Formula & Space group & System & Theory & Remark & Result \\
\hline
Ba4SeTe3 & Pmmm & - & PET-MAD-S 1.6 (machine-learned potential) & - & mean atomic volume 41.8 Å³/atom \\
SrPdCu2 & R-3m, rhombohedral & - & DFT-PBEsol & - & (ρλ)_ab 9.995 10⁻¹⁶ Ω m²; c-axis resistivity–mean free path product 25.04 10⁻¹⁶ Ω m²; Poisson's ratio (Hill) 0.336; longitudinal sound velocity vl (polycrystalline) 3.878 km s⁻¹; shear sound speed (polycrystalline) 1.926 km s⁻¹; θD^el 236.9 K \\
LiY2AuO2Te2 & P-4m2, tetragonal & - & DFT-PBEsol & - & mean atomic volume 19.2 Å³/atom \\
Pd4Al7In & P-43m & - & DFT-PBEsol & - & near-Fermi-level density of states (DOS, window half-width ≈ 0.4 eV) 0.399 states/eV per atom; highest Gamma-point phonon wavenumber of the calculated cell 305.6 cm⁻¹; ΔE_mix vs. Fm-3m PdAl2 and Fm-3m PdIn2 19.89 meV per atom \\
SnSe2O6 & P21/c & +1.2% biaxial strain in the (100) plane & PBEsol+D3 & - & calculated band gap 3.32 eV \\
FrLuSe2 & R-3m, rhombohedral & - & MS0 & - & E_f -1.75 eV per atom \\
ordered In0.25Al0.75As0.75P0.25 & P3m1, trigonal & - & DFT-HSE06 & - & calculated minimum direct band gap 1.813 eV \\
Cd4Zn3S5Te2 & R3m & -1% biaxial strain in the (0001) plane & DFT-PBEsol & without LO-TO splitting & ω_max(Γ) 320 cm⁻¹ \\